## K$_2$CaSn$_2$S$_4$(100) slab (C2/m), 19.5 Å film
LDA results
electron affinity (EA): 3.26 eV

## GeTiTe$_3$ (R$\bar{3}$), nanosheet, 1 layer
LDA results
remark: doubtful
vacuum work function: 4.67 eV

## ScPtGa (P31m), Cd substituting for Ga, 1 in 9
r2SCAN+D3(BJ)-ATM+SOC results
DOS within ~0.4 eV of E$_F$: 0.536 states/eV per atom

## TaNb$_2$W$_2$Mo (Amm2)
HSE06 results
remark: doubtful: it includes the strain energy of another functional's geometry
ΔE$_f$: -0.08 eV atom⁻¹